Crystal & Symmetry & Method & Hole mass (harmonic mean over directions) [m_e] \\
\hline
Al$_2$Mg$_2$Se$_3$Te$_2$ & P$\bar{3}$m1 & SCAN & 0.699 \\